[DFT (PBEsol)] InAl4Sb5 [Cm], on the lattice of InGa4Sb5: electron effective mass = 0.25 m_0